Pb2CGe (P-4m2) was studied in r²SCAN, where its formation enthalpy equals 0.96 eV/atom.
Within SevenNet-l3i5 (machine-learned potential), SrPbZr2O6 (P4/mmm) is found to have a formation enthalpy of -2.78 eV/atom.
Within GGA-PBE, BaHfAu8Sb4 (C2/m) is found to have a formation enthalpy of -0.17 eV/atom.
InScO3 (P63/mmc) was studied in PW91, where its formation enthalpy equals -2.58 eV/atom.
Ga2AlBi3 (I-4m2) was studied in r²SCAN (remark: doubtful: it includes the strain energy of another functional's geometry), where its formation enthalpy equals -0.01 eV/atom.
Within GGA-PBE, SnSi4C3Ge2 (#156) (remark: doubtful: it includes the strain energy of another functional's geometry) is found to have a formation enthalpy of 0.08 eV/atom.
Hf2SrSnO6 (#123) was studied in WC (remark: doubtful: it includes the strain energy of another functional's geometry), where its formation enthalpy equals -3.15 eV/atom.
As measured, VO2 (alpha, monoclinic, P21/c) has a formation enthalpy of -2.479 eV/atom (298 K). VO2 (#141) was studied in GGA-PBE (remark: doubtful: it includes the strain energy of another functional's geometry), where its formation enthalpy equals -2.30 eV/atom.